tetragonal Ni$_{12}$W$_{2}$Re (space group I4/m) was studied in HISS+SOC, where its computed electronic band gap equals 0.0 eV.
Within optPBE-vdW, a (101)-cut slab of Ag$_{3}$Pd$_{4}$ (approx. thickness: 8 Å, orientation: {771} (parent cubic basis), substitution: Au for outermost Ag) is found to have a computed electronic band gap of 0.0 eV.